According to LDA (VWN), colquiriite-type CaF₆LiV has a magnetic moment of 0.22 μB per atom.
According to PBEsol, MnTe [P6₃/mmc, #194] ((0001) plane strained biaxially by -1.5%, remaining dimensions unchanged) has a magnetic moment of 0.00 μB per atom.
According to PBE, C₂Cr₂Pd [Immm, #71] has a magnetic moment of 0.00 μB per atom.
At the r2SCAN level, AuFeOS [R3m, #160] ((0001) plane strained biaxially by +2.4%, remaining dimensions unchanged) shows a magnetic moment of 0.55 μB per atom.
At the r2SCAN level, Ag₃Ru [Cmmm, #65] shows a magnetic moment of 0.36 μB per atom.
According to PBE, Co₂Fe₅ [Fmmm, #69] ((001) plane strained biaxially by +2.4%, remaining dimensions unchanged) has a magnetic moment of 2.33 μB per atom.
According to PBE+rVV10L, Co₆NiPt [P4/mmm, #123] has a magnetic moment of 1.40 μB per atom.
According to PBEsol, AlMnO₆Y₂ [R3̄, #148] has a magnetic moment of 0.40 μB per atom.